DFT-LDA predicts that CaO8Zn7 (P3m1, trigonal) (remark: doubtful: it includes the strain energy of another functional's geometry) has a formation energy of -1.85 eV/atom.
HSE12s predicts that Co9AuSn2 (P-3m1) has a calculated band gap of 0.00 eV.